Simulation summary

Rh(CH2CHCHCH)Cp adsorbed on Rh(100) by rev-vdW-DF2 (remark: this method missed its lab check; an adsorbate's ring lies on the surface, and has nearly left its metal) → formation energy relative to Rh(s), CH4(g) and H2(g) 7.08 eV
anatase TiO2 (I41/amd) with Si on 1.56% of the Ti sites (4.6×10²⁰ cm⁻³), periodic array of neutral dopants, at the undoped r2SCAN lattice, no spin-orbit coupling by DFT (r2SCAN) (remark: not checked against measurements) → dopant scattering strength for electrons 0.12 eV from the band edge at scattering vector 0.66 Å⁻¹, as rms matrix element times cell volume 38 eV Å³
dipalladium silicide (Pd2Si) (#189), Na_Si, lowest-energy inequivalent site by DFT (r2SCAN) → Bader charge on Na 0.76 e, Na magnetic moment 0 μB, V_rel 8.5 Å³, minimum Na-Pd distance 2.60 Å, minimum Na-Si distance 3.25 Å
α-cristobalite SiO2(101) slab with single (Q3) silanols at a coverage of 4.9 nm⁻², Cl atom (in Cl3HSW; bonded to W; accepting 2 H bonds from O; one of 3 alike) of the adsorbed product of the step O-WCl4* + H2S → O-WCl3(SH)* + HCl (earlier: WCl5 binds at O-H and loses Cl as HCl), adsorption density 0.61 nm⁻² by r²SCAN ΔSCF on r²SCAN+rVV10 geometries (remark: its lab check passed, but had no case like this; the product may have lower forms) → Cl 2p3/2 BE (vs. E_vac of the adsorbate-free surface, one-point calibration to experiment) 205.16 eV
e + ScCl3(pyridine) → ScCl2(pyridine) + Cl⁻ (dissociative attachment, gas phase), py: pyridine by B2GP-PLYP-D3(BJ)//ωB97X-D3(BJ) (remark: not checked against measurements) → thermochemical reaction threshold ΔE(0 K) 1.86 eV
hafnium zirconate (HfZrO4) (#7), C_O-F_O complex, polar orthorhombic phase, Hf and Zr in alternate (001) planes, charge 0, spin 1/2, on the O site with 1 Hf and 2 Zr at a mean 2.11 Å and the O site with 2 Hf and 2 Zr at a mean 2.19 Å, about C1 symmetry, nucleus: Zr with 6 O at 2.04 to 2.32 Å and 1 C at 2.22 Å, 2.22 Å from the atom with the most spin by hybrid DFT (HSE06) (remark: this charge is never the stable one) → f-orbital spin population in the atom's PAW sphere 0.001 electrons
clean Al(111) single-crystal surface, ordered monolayer of the phosphonic acid C10H6F17O3P (R-PO(OH)2 → RPO3* + H2, R = 1H,1H,2H,2H-perfluorodecyl), grafting density 2.42 molecules/nm², 1 per simulation cell by r²SCAN+rVV10 on rev-vdW-DF2 geometries (remark: this kind of calculation missed its lab check; such changes were mostly too negative; a thicker slab binds a little more weakly) → work-function modification Δϕ due to the coating 0.44 eV
O vacancy near the interface of an amorphous Al2O3 layer on a MoS2 monolayer, 6.2 Å into the amorphous Al2O3 from interface 1, total charge 0, reaction: the O vacancy + H2 → 2 H on its cations by r²SCAN+rVV10 (remark: one path at one site in one model; may include a change elsewhere in the stack; the H2 is bound to the site; more than one step, with one saddle converged; not checked against measurements) → transition-state energy, ETS, with the bare neutral site and H2 in the gas phase as the energy zero 0.78 eV
CH3C(CH3)N adsorbed on the Al/Cu-terminated (001) surface of η2-CuAl, indexed with b < c < a by r²SCAN+rVV10//rev-vdW-DF2 (remark: the same calculation in rev-vdW-DF2 missed its lab check) → ΔE_form with CH4, NH3 and H2 gases as the energy reference 1.98 eV
the reaction SiH2I2* → SiH2I* + I* on Si-terminated PtSi(011) (axes b < a < c) precovered with 3.8 CH3 per nm², 1.58 nm² cell by RPBE//rev-vdW-DF2 (remark: it binds differently on the clean surface) → ΔEa,app (covered − clean), with gas-phase reference states 0.27 eV
gas-phase ion-pair formation e⁻ + Ti(NMe2)3(O2CH) → Ti(NMe2)2(O2CH)⁻ + NMe2⁺ (rearranged) + e⁻ by PBE0-D3(BJ)//ωB97X-D3(BJ) (remark: not checked against measurements; a ground state's spin is unsure) → thermochemical reaction threshold ΔE(0 K) 8.54 eV
AuAl2 (Fm-3m), P trapped at a vacancy of Au, P next to 8 Al by DFT (r2SCAN) → minimum P-Al distance 2.67 Å, distance from P to the nearest ideal Au lattice site (vacant) 0.00 Å